Computed values

formula & case & method & remark & EB(Ir 4f7/2) (EF = 0, calibrated to one experimental line) [eV] & binding energy offset of the iridium 4f7/2 photoemission peak from the substrate's own peak [eV] & initial-state Ir 4f7/2 chemical shift referenced to the substrate signal [eV] & Ir 4f7/2 core-level shift from the substrate line (final-state part only) [eV] \\
\hline
Ir(111), with a quarter layer of O in fcc hollows (2×2) & surface Ir atom (bonded to 9 Ir, and to C of the adsorbate; 1.2 Å below the adsorbate-free surface's top heavy atom) beside intact adsorbed benzene, coverage 0.98 per nm² & r2SCAN ΔSCF on r2SCAN+rVV10 geometries & its lab check passed, but had no case like this; a bond of the surface opens & 60.37 & -0.44 & -0.56 & 0.12 \\